Formula & Space group & Functional & Mean Bader charge on titanium atoms [e] & Mean Bader charge on vanadium atoms [e] & Mean Bader charge on rhodium atoms [e] \\
\hline
Ti2VRh9 & P4/mmm & r²SCAN & 1.56 & 1.30 & -0.49 \\